First-principles data

* gaseous VO(OMe)3⁺, doublet, cation of: trimethoxooxovanadium: ωB97X-D3(BJ) shortest V-O distance (center to ligand) 1.543 Å, longest V-O distance (center to ligand) 1.990 Å, smallest O-V-O angle 105 degrees, largest O-V-O angle 115 degrees